compound & system & method & remark & Co 2p3/2 core-electron binding energy (CEBE) from E$_F$ on a scale anchored to one measured line [eV] \\
\hline
clean Si-Co-Si trilayer-terminated CoSi$_2$(111) & surface Co atom (bonded to 7 Si, and to C of the adsorbate; 0.3 Å below the adsorbate-free surface's top heavy atom) beside reacted COS (split into CO (on Co) and S (on Co and Si)), surface concentration Γ = 0.91 nm⁻² & RPBE ΔSCF on r²SCAN+rVV10 geometries & its lab check passed, but had no case like this; its calibration, in a metal, may not carry over; other products may be lower & 779.13 \\
clean Co(0001) & surface Co atom (bonded to H and 9 Co, and to S of the adsorbate; 0.2 Å above the adsorbate-free surface's top heavy atom) beside reacted MeSH (split into CH3S (on Co) and H (on Co)), surface concentration Γ = 1.19 nm⁻² & PBEsol ΔSCF on r²SCAN+rVV10 geometries & its lab check passed, but had no case like this; its calibration, in a metal, may not carry over; other products may be lower; about the mean of a spin-split line & 778.20 \\